First-principles data

BaSrAt₄ (No. 164), 1 + 1 superlattice | r2SCAN+D3(BJ) | formation energy: -2.0 eV/atom
YPt₂Ga₂ (No. 129) | SevenNet-0 (machine-learned potential) | formation energy: -1.0 eV/atom
TiSnSe₂S₂ (No. 8), 1 + 1 superlattice | rev-vdW-DF2 | density of states within about 0.4 eV of the Fermi level: 0.297 states/eV per atom
AuNiO₂ (No. 166) | optB88-vdW (remark: doubtful: it includes the strain energy of another functional's geometry) | formation energy: -0.7 eV/atom